Calculations on Ga4O5 [Pnma] with DFT (r2SCAN) yield a formation energy per atom of -1.89 eV/atom.